optB86b-vdW on r²SCAN geometries gives Rh interstitial migration in cubic Ta (#229) (remark: the same calculation in r2SCAN missed its lab check) a highest transition-state energy, with the substitutional dopant as the zero of energy of 4.31 eV.
r2SCAN gives Cr interstitial migration in cubic Nb (#229) (remark: this method missed its lab check) a highest transition-state energy, with the substitutional dopant as the zero of energy of 2.80 eV.